Computed values

Crystal  Symmetry  Method  Remark  Enthalpy of mixing ΔH_mix from the Pmm2 end members ScInN2 and ScAlN2 [meV atom⁻¹]
Sc3AlIn2N6  Pmm2, orthorhombic  SevenNet-l3i5 (machine-learned potential)  doubtful: the cell and its end members may not have kept one structure  46.95